Within PBE+D3(BJ), a neutral I vacancy (2-fold site) in monoclinic Au1 I4 Li1 (P2₁/c, No. 14) (simulation box of 24 atoms) is found to have a net μ_spin per cell of 1.003 μB and a largest atomic spin magnetic moment of 0.228 μB.
Within GGA-PBE, substitutional Al on the Si site in monoclinic Ge1 O6 Si2 (C2, No. 5) (1 out of 8) is found to have a net μ_spin per cell of 1.001 μB and a largest atomic spin magnetic moment of 0.165 μB.
Within LAK, substitutional Zn on the B site in cristobalite-like boron phosphate (20% Zn doping) is found to have a net μ_spin per cell of 1 μB and a largest atomic spin magnetic moment of 0.129 μB.
Within revPBE+D3(BJ), a neutral Ga-on-P antisite in tetragonal Al1 Ga1 P2 (P-4m2, No. 115) (simulation box of 32 atoms) (remark: doubtful: the moment doesn't fit the electron count, so bands are partly filled on this k-mesh) is found to have a net μ_spin per cell of 0.889 μB and a largest atomic spin magnetic moment of 0.275 μB.
Within vdW-DF-cx, substitutional Br on the S site in trigonal Ga2 In2 S1 Se3 (P3m1, No. 156) (1 out of 4) (remark: doubtful: the moment doesn't fit the electron count, so bands are partly filled on this k-mesh) is found to have a net μ_spin per cell of 0.666 μB and a largest atomic spin magnetic moment of 0.099 μB.
Within WC, substitutional Si on the P site in orthorhombic Hf1 N3 P1 (Amm2, No. 38) (1 out of 6) (remark: doubtful) is found to have a net μ_spin per cell of 0.197 μB and a largest atomic spin magnetic moment of 0.017 μB.
Cu substituting for Pd in K2PdBr4 (P4/mmm) (25% Cu) was studied in GGA-PBEsol, where its net μ_spin per cell equals 1 μB and its largest atomic spin magnetic moment equals 0.421 μB.
Within WC, a neutral O vacancy (next to 2 Ti and 1 Zr) in orthorhombic Hf1 O8 Ti2 Zr1 (C222, No. 21) (simulation box of 36 atoms) (remark: doubtful: the moment doesn't fit the electron count, so bands are partly filled on this k-mesh) is found to have a net μ_spin per cell of 1.343 μB and a largest atomic spin magnetic moment of 0.322 μB.
Within RPBE, N substituting for O (site 6 of 9) in rhombohedral Ca3SiO5 (R3m) (1 in 15) is found to have a net μ_spin per cell of 1 μB and a largest atomic spin magnetic moment of 0.633 μB.
Within r2SCAN meta-GGA, a neutral Ti vacancy (site 1 of 2) in monoclinic BST50 (Cm, No. 8) (simulation box of 30 atoms) is found to have a net μ_spin per cell of 4 μB and a largest atomic spin magnetic moment of 0.641 μB.
Within vdW-DF, Cl substituting for O in MnO (R-3m) (1 in 14) (remark: doubtful) is found to have a net μ_spin per cell of 0.000 μB and a largest atomic spin magnetic moment of 4.287 μB.
Substitutional W on the Cr site in rhombohedral Cr3 Li2 O8 Te1 (R-3m, No. 166) (1 out of 6) was studied in GGA-PBEsol, where its net μ_spin per cell equals 13.99 μB and its largest atomic spin magnetic moment equals 2.798 μB.
Within WC, a neutral Li vacancy (site 2 of 2) in orthorhombic lithium orthothioborate (Pnma, No. 62) (simulation box of 28 atoms) is found to have a net μ_spin per cell of 0.930 μB and a largest atomic spin magnetic moment of 0.149 μB.
Within GGA-PBE, substitutional Ag on the Ge site in α-PbO2-type germanium dioxide (Pbcn, No. 60) (1 out of 8) is found to have a net μ_spin per cell of 0.999 μB and a largest atomic spin magnetic moment of 0.341 μB.
A neutral P vacancy in Ga3P2As (I-4m2) (30-atom cell) was studied in GGA-PBEsol (remark: doubtful), where its net μ_spin per cell equals 0.498 μB and its largest atomic spin magnetic moment equals 0.034 μB.
Within DFT-LDA, substitutional Se on the As site in hexagonal potassium arsenide (P6₃/mmc, No. 194) (1 out of 6) (remark: doubtful) is found to have a net μ_spin per cell of 0.000 μB and a largest atomic spin magnetic moment of 0.000 μB.